DFT results

At the r²SCAN level, tetragonal Al1 Co1 Ga4 (#140) shows a maximum ρλ over the transport axes of 25.2 ×10⁻¹⁶ Ω m².

At the r²SCAN level, monoclinic As4 Hf1 Ni3 Pd1 Ti1 Zr1 (#6) shows a maximum ρλ over the transport axes of 155 ×10⁻¹⁶ Ω m².

At the r²SCAN level, tetragonal Ga3 Hf1 Rh4 (#123) shows a maximum ρλ over the transport axes of 23.6 ×10⁻¹⁶ Ω m².

According to r2SCAN+rVV10, monoclinic Au1 Sb5 (#12) has a maximum ρλ over the transport axes of 12.4 ×10⁻¹⁶ Ω m².

At the r²SCAN level, orthorhombic Fe1 Sn4 Y2 (#38) shows a maximum ρλ over the transport axes of 85.1 ×10⁻¹⁶ Ω m².

At the r²SCAN level, Ti2Te3 (C2/m) shows a maximum ρλ over the transport axes of 116 ×10⁻¹⁶ Ω m² and a current spin polarization of 65 %.

According to r2SCAN+rVV10, AuSn2GeTe4 (P2/m) has a maximum ρλ over the transport axes of 28.5 ×10⁻¹⁶ Ω m².

According to r²SCAN, hexagonal Fe3 Hf2 Ru1 (#194) has a maximum ρλ over the transport axes of 27.0 ×10⁻¹⁶ Ω m² and a current spin polarization of 6 %.

According to r²SCAN, trigonal C2 Sc3 Se2 Ti1 (#156) has a maximum ρλ over the transport axes of 366 ×10⁻¹⁶ Ω m².

At the r²SCAN level, Mg6Rh2Pt (P42/mnm) shows a maximum ρλ over the transport axes of 15.7 ×10⁻¹⁶ Ω m².

At the r²SCAN level, monoclinic La4 Pd2 Ru1 (#12) shows a maximum ρλ over the transport axes of 24.3 ×10⁻¹⁶ Ω m².

According to r²SCAN, monoclinic S3 Sc6 Se2 Te1 (#12) has a maximum ρλ over the transport axes of 58.8 ×10⁻¹⁶ Ω m².

According to r²SCAN, monoclinic S5 Y6 Zn1 (#12) has a maximum ρλ over the transport axes of 27.5 ×10⁻¹⁶ Ω m².

According to r²SCAN, orthorhombic Ag2 Ba5 O1 Pd1 (#36) has a maximum ρλ over the transport axes of 68.7 ×10⁻¹⁶ Ω m².

According to r²SCAN, trigonal ordered Ba0.5Ca0.5MgGe (#164) has a maximum ρλ over the transport axes of 124 ×10⁻¹⁶ Ω m².

At the r²SCAN level, orthorhombic Co1 Si1 Y2 (#38) shows a maximum ρλ over the transport axes of 50.1 ×10⁻¹⁶ Ω m² and a current spin polarization of -31 %.

According to r2SCAN+rVV10, KMn2Cr3Te8 (C2/m) has a maximum ρλ over the transport axes of 80.6 ×10⁻¹⁶ Ω m² and a current spin polarization of 84 %.

At the r²SCAN level, Ti5Ir4In (P4/mmm) shows a maximum ρλ over the transport axes of 30.8 ×10⁻¹⁶ Ω m² and a current spin polarization of -2 %.

According to r²SCAN, rhombohedral Mg2 Ni3 Sn2 (#160) has a maximum ρλ over the transport axes of 13.7 ×10⁻¹⁶ Ω m².

According to r²SCAN, orthorhombic Al3 Ca1 Pt1 (#62) has a maximum ρλ over the transport axes of 35.4 ×10⁻¹⁶ Ω m².

At the r²SCAN level, orthorhombic Ir2 V1 W1 (#65) shows a maximum ρλ over the transport axes of 8.72 ×10⁻¹⁶ Ω m².

At the r²SCAN level, tetragonal Ba2 Ga4 In1 Zn3 (#115) shows a maximum ρλ over the transport axes of 28.1 ×10⁻¹⁶ Ω m².

At the r²SCAN level, monoclinic Ca3 Ga2 Sn2 (#12) shows a maximum ρλ over the transport axes of 61.5 ×10⁻¹⁶ Ω m².

At the r2SCAN+rVV10 level, orthorhombic Bi4 In3 Mg4 (#71) shows a maximum ρλ over the transport axes of 42.9 ×10⁻¹⁶ Ω m².